Computed values

r2SCAN+rVV10 gives a gain peak (mostly the symmetric P-H stretch of PH2 bonded to Si) in the infrared difference spectrum (after less before, reacting groups only, field normal to the surface, 20 cm-1 line width) of the step PH3(g) → PH2* + H* (at two neighbouring top atoms (bare Si and bare Si)) on otherwise hydrogen-covered silicon (111) face (supercell cross-section 1.2 nm²) (remark: the product may have lower forms) a harmonic vibrational frequency of 2363 cm^-1.